| formula | space group | functional | result |
|---|---|---|---|
| rhombohedral Hf3SeTe5 | R3 | optB88-vdW | bulk modulus K 29 GPa |
| orthorhombic AgCsMgSe2 | Cmme | r2SCAN+D3(BJ) | theoretical direct gap Eg,dir 2.670 eV |